Compound & Symmetry & Case & Functional & Remark & Result \\
\hline
CdHg2SeTe2 & Cmc21 & (100) surface, 20.2 Å film & HSE06 & - & theoretical band gap 1.1 eV \\
MnIr5(010) surface & Cmmm & t_film = 17.0 Å & r²SCAN & - & net magnetic moment 0.4 μB/atom \\
Zr5Te6 & P-3m1 & - & HSE06 & - & density of states within about 0.4 eV of the Fermi level 0.418 states/eV per atom \\
BaCaCu2Si2 & P-3m1 & neutral Ca vacancy, 24-atom cell, from the pure elements & optPBE-vdW & doubtful: it includes the strain energy of another functional's geometry & formation energy 3.6 eV \\
SmVO3(001) surface & Pnma & t_film = 8.1 Å & PBEsol & - & density of states within about 0.2 eV of the Fermi level 1.672 states/eV per atom; spin polarisation near the Fermi level 97.83 %; largest spin moment on one atom 5.318 μB \\
Rh2In2Sn & P4/mbm & Ge substituting for Sn, 1 in 6 & HSE06 & - & substitution energy 0.2 eV \\
Sc3MgO & Pm-3m & - & PBEsol & - & bulk modulus 91 GPa \\
scrutinyite (PbO2) & - & Sb_Pb, 1 out of 8 & PBEsol+SOC & - & theoretical gap between filled and empty levels 0.000 eV \\